Calculated properties

a mean-field microkinetic model on r2SCAN+rVV10//rev-vdW-DF2 (worse than guessing on published processes) run on thermally activated (plasma-free) ALD of Mo5Si3 on Mo5Si3(110) with Si termination, half-cycles in the order MoO2Br2, Si2H6, doses: 10 Pa for 2 s then 100 Pa for 10 s, with 5 s purges (remark: this model missed its lab check; some by-products' volatility is assumed; saturation is unsure, as dense layers rebuild the surface; no growth of Mo5Si3, with solid SiO2 favoured; that may be false, as this functional puts deposition too far uphill) finished: net Mo growth per cycle at 100 °C = 0.00 atoms/nm², net Si growth per cycle at 100 °C = 0.00 atoms/nm², net Mo growth per cycle at 300 °C = 0.00 atoms/nm², net Si growth per cycle at 300 °C = 0.00 atoms/nm², net Mo growth per cycle at 400 °C = 0.00 atoms/nm², net Si growth per cycle at 400 °C = 0.00 atoms/nm²